VTi$_2$Zr (P4/mmm, #123) was studied in GGA-PBEsol, where its average DOS within approximately ±0.2 eV of the Fermi level equals 1.588 states/eV per atom and its average band velocity magnitude at E$_F$ equals 2.665 10⁵ m/s.

Within WC, CoIr$_2$Zr (P4/mmm, #123) ((100) biaxial strain, ε = -3.6%) (remark: doubtful: the average over energy may be far from the value at the Fermi level itself, and can even change the other way) is found to have an average DOS within approximately ±0.2 eV of the Fermi level of 0.881 states/eV per atom.

B20 nickel monosilicide (P2$_1$3, #198) was studied in r²SCAN, where its average DOS within approximately ±0.2 eV of the Fermi level equals 0.311 states/eV per atom.

Pd$_2$Co$_4$Fe$_2$Mn (P3m1, #156) was studied in r²SCAN, where its average DOS within approximately ±0.2 eV of the Fermi level equals 0.760 states/eV per atom, its degree of spin polarisation around E$_F$ equals -58.71 % and its largest single-site spin moment (m$_{max}$) equals 3.050 μB.

Within r²SCAN, CuAuZr$_4$ (I422, #97) is found to have an average DOS within approximately ±0.2 eV of the Fermi level of 1.246 states/eV per atom.

Within DFT-LDA, AuV$_8$ (I4/mmm, #139) is found to have an average DOS within approximately ±0.2 eV of the Fermi level of 1.023 states/eV per atom.

InZr$_4$Li (Cmmm, #65) was studied in HSE, where its average DOS within approximately ±0.2 eV of the Fermi level equals 0.593 states/eV per atom.

Within r2SCAN+rVV10, Ni5PtSi3 (Amm2) is found to have an average DOS within approximately ±0.2 eV of the Fermi level of 0.236 states/eV per atom.

Within TASK, B2 rhodium aluminide ((110) plane strained biaxially by +2%, remaining dimensions unchanged) is found to have an average DOS within approximately ±0.2 eV of the Fermi level of 0.294 states/eV per atom and an average band velocity magnitude at E$_F$ of 5.741 10⁵ m/s.

AlCo$_2$YCa (Imm2, #44) was studied in r²SCAN, where its average DOS within approximately ±0.2 eV of the Fermi level equals 0.711 states/eV per atom, its Hill shear modulus equals 35.39 GPa, its Hill-averaged Young's modulus equals 92.95 GPa, its Poisson's ratio ν$_H$ in the Hill approximation equals 0.313, its v$_L$ (polycrystal) equals 5.159 km/s and its transverse elastic wave velocity in the polycrystal equals 2.690 km/s.

Within r²SCAN, Ta$_2$WSe$_6$ (P$\bar{6}$m2, #187) is found to have an average DOS within approximately ±0.2 eV of the Fermi level of 0.537 states/eV per atom.

Zn$_8$Pd (I4/mmm, #139) was studied in GGA-PBEsol, where its average DOS within approximately ±0.2 eV of the Fermi level equals 0.248 states/eV per atom.

C2CuN2Se2 (C2/m) (at 2 GPa) was studied in DFT-LDA (remark: doubtful), where its average DOS within approximately ±0.2 eV of the Fermi level equals 0.306 states/eV per atom and its largest single-site spin moment (m$_{max}$) equals 0.000 μB.

Within DFT-LDA, Pt$_4$Pd (C2/m, #12) is found to have an average DOS within approximately ±0.2 eV of the Fermi level of 1.903 states/eV per atom.

magnesium dihydride (Fm$\bar{3}$m, #225) was studied in rVV10, where its average DOS within approximately ±0.2 eV of the Fermi level equals 0.067 states/eV per atom, its Hill shear modulus equals 18.64 GPa, its Hill-averaged Young's modulus equals 50.70 GPa, its elastic stiffness coefficient c$_{11}$ equals 150.4 GPa, its elastic stiffness coefficient c$_{12}$ equals 15.39 GPa and its elastic stiffness coefficient c$_{44}$ equals 4.69 GPa.

GaLi$_2$RhSc$_4$ (R$\bar{3}$m, #166) was studied in r²SCAN, where its average DOS within approximately ±0.2 eV of the Fermi level equals 0.697 states/eV per atom.

AgPd (Fd$\bar{3}$m, #227) was studied in BLYP, where its average DOS within approximately ±0.2 eV of the Fermi level equals 0.545 states/eV per atom.

GaZn$_3$Au$_4$Ba$_2$ (P$\bar{4}$m2, #115) was studied in HSE, where its average DOS within approximately ±0.2 eV of the Fermi level equals 0.322 states/eV per atom.

Within LDA (VWN), CuAl6 (C2/m) (at 15 GPa) is found to have an average DOS within approximately ±0.2 eV of the Fermi level of 0.306 states/eV per atom.

NiLiNa$_2$H$_6$ (Fm$\bar{3}$m, #225) (9 GPa) was studied in GGA-PBEsol, where its average DOS within approximately ±0.2 eV of the Fermi level equals 0.256 states/eV per atom.

Within HSE12s, BiNb$_2$S$_6$ (C2/m, #12) ((001) plane strained biaxially by -1.5%, remaining dimensions unchanged) is found to have an average DOS within approximately ±0.2 eV of the Fermi level of 0.098 states/eV per atom.

Co$_3$Ru$_4$Nb (Cmm2, #35) (1.5 GPa) was studied in TASK, where its average DOS within approximately ±0.2 eV of the Fermi level equals 0.990 states/eV per atom, its degree of spin polarisation around E$_F$ equals -11.91 % and its largest single-site spin moment (m$_{max}$) equals 1.575 μB.

Bi$_2$In (P6/mmm, #191) was studied in rev-vdW-DF2, where its average DOS within approximately ±0.2 eV of the Fermi level equals 0.519 states/eV per atom.

In$_4$Cu$_2$Ag (R$\bar{3}$m, #166) was studied in r2SCAN+SOC, where its average DOS within approximately ±0.2 eV of the Fermi level equals 0.345 states/eV per atom.

InPt$_2$Lu$_2$ (P4/mbm, #127) was studied in r2SCAN+SOC (remark: doubtful), where its average DOS within approximately ±0.2 eV of the Fermi level equals 0.441 states/eV per atom.

CoIrLaO$_6$ (P312, #149) (4 GPa) was studied in GGA-PBEsol (remark: doubtful), where its average DOS within approximately ±0.2 eV of the Fermi level equals 0.456 states/eV per atom.

Within r2SCAN+SOC, HfRh4In2Si (P4/mmm) (+2% biaxial strain in the (001) plane) is found to have an average DOS within approximately ±0.2 eV of the Fermi level of 0.570 states/eV per atom and an average in-plane normal stress (+ tensile, − compressive) of 3.201 GPa.

yttrium hexaboride (Pm$\bar{3}$m, #221) ((110) biaxial strain, ε = -1%) was studied in GGA-PBEsol, where its average DOS within approximately ±0.2 eV of the Fermi level equals 0.120 states/eV per atom, its E$_{strain}$ equals 1.865 meV/atom and its average in-plane normal stress (+ tensile, − compressive) equals -3.104 GPa.

Sc$_4$Se (Cmce, #64) was studied in WC, where its average DOS within approximately ±0.2 eV of the Fermi level equals 1.405 states/eV per atom.

Sn$_2$Si$_2$CGe$_3$ (Cmm2, #35) (shear strain of +3% between the [001] and [010] directions) was studied in MS-PBEl, where its average DOS within approximately ±0.2 eV of the Fermi level equals 0.136 states/eV per atom.

MoTiN$_2$ (R$\bar{3}$m, #166) was studied in DFT-LDA, where its average DOS within approximately ±0.2 eV of the Fermi level equals 0.562 states/eV per atom and its average band velocity magnitude at E$_F$ equals 5.233 10⁵ m/s.

Within DFT-LDA, tungsten monocarbide (P4/nmm, #129) ((100) biaxial strain, ε = +0.75%) is found to have an average DOS within approximately ±0.2 eV of the Fermi level of 0.489 states/eV per atom and an average band velocity magnitude at E$_F$ of 6.987 10⁵ m/s.